## Zn4Se3S [P-43m]
HSE06 results
remark: doubtful: it includes the strain energy of another functional's geometry
formation energy from the elements: -0.87 eV per atom